DFT results

Cl trapped at a vacancy of Hf in HfN (space group Fm-3m) was studied in DFT (r2SCAN) (remark: not checked against measurements; the small cell strains the interstitial, raising its energy), where its log₁₀ cv for 50% Cl trapping at 100 °C (cv in vacancies per host atom) equals -53.1, its log₁₀ cv for 50% Cl trapping at 400 °C (cv in vacancies per host atom) equals -29.6 and its log₁₀ cv for 50% Cl trapping at 800 °C (cv in vacancies per host atom) equals -18.8.
Cl bound to the Si vacancy in orthorhombic ZrSi₂ (space group Cmcm) (lowest in energy of the symmetry-distinct Si sites) was studied in PBEsol on rescaled r²SCAN geometries (remark: not checked against measurements; includes the vacancy's move to another kind of site), where its log₁₀ cv for 50% Cl trapping at 100 °C (cv in vacancies per host atom) equals -51.7, its log₁₀ cv for 50% Cl trapping at 400 °C (cv in vacancies per host atom) equals -28.7 and its log₁₀ cv for 50% Cl trapping at 800 °C (cv in vacancies per host atom) equals -18.1.